Simulation summary

compound & space group & case & theory & remark & theoretical smallest direct gap [eV] \\
\hline
Pb5STe2Se2 & Imm2 & +1.5% uniaxial strain along [010] & B1WC & - & 1.002 \\
2H delafossite AgAlO$_{2}$ & - & [0001]–[11$\bar{2}$0] shear strain: +4.5% & GGA-PBEsol & - & 2.606 \\
Cd$_{2}$SeTe & P3m1 & - & GW (G0W0 from r2SCAN) & - & 1.146 \\
CaMnSb$_{2}$ & P4/nmm & (001) plane strained biaxially by +3% & HSE & doubtful: the gap is so narrow that the bands may be crossed or inverted & 0.592 \\